According to rev-vdW-DF2, Li5H3 (P-3m1) has a density of 0.72 g/cm³, an energy above competing phases of 53 meV/atom and a states at Fermi level of 0.11 per eV per atom. According to r²SCAN, the Li-Cu compound Li3Cu (Pm-3m) has a density of 2.31 g/cm³, an energy above competing phases of 97 meV/atom, a cohesive energy of 2.08 eV/atom and a states at Fermi level of 0.33 per eV per atom. According to r²SCAN, CsCON (R-3c) has a density of 3.82 g/cm³, an energy above competing phases of -32 meV/atom and a cohesive energy of 5.08 eV/atom. According to r²SCAN+rVV10, Mn3As2 (P21/m) has a density of 5.12 g/cm³, an energy above competing phases of 39 meV/atom and a cohesive energy of 3.67 eV/atom.